Calculated properties

With ωB97M-V//r2SCAN+rVV10, we obtain for CF3COOH adsorbed on amorphous SiO₂ with 4.1 OH per 100 Å² of surface (1.45 nm² periodic slab model) (remark: not checked against measurements; one patch of a glass that a learned potential made; the slab has a lower form) a molecular adsorption energy (negative if bound) of -0.98 eV.
Calculations on tricarbonyl(trimethylenemethane)ruthenium adsorbed on a full inhibitor layer of CF3COOH (bound by CF3COOH + NH2* → C2O2F3* + NH3; 3.4 per nm²) on amorphous Si3N4 with 4.3 NH2 and 4.3 NH per nm² (1.16 nm² cell) with ωB97M-V//r2SCAN+rVV10 (remark: not checked against measurements; one patch of a glass that a learned potential made; the slab has a lower form) yield a molecular adsorption energy (negative if bound) of -0.59 eV.
With optB88-vdW//r2SCAN+rVV10, we obtain for dicarbonyl(methylcyclopentadienyl)(nitrosyl)molybdenum adsorbed on a full inhibitor layer of acetylacetone (enol) (bound by Hacac → C5H7O2* + ½ H2; 2.7 per nm²) on clean (110) surface of tungsten (1.48 nm² periodic slab model) (remark: not checked against measurements) a molecular adsorption energy (negative if bound) of -0.70 eV.
Calculations on tetrakis(ethylmethylamido)hafnium adsorbed on a full inhibitor layer of ethanol (bound by EtOH → C2H5O* + ½ H2; 5.7 per nm²) on clean (0001) surface of ruthenium (1.57 nm² periodic slab model) with rev-vdW-DF2//r2SCAN+rVV10 (remark: not checked against measurements) yield a molecular adsorption energy (negative if bound) of -0.60 eV.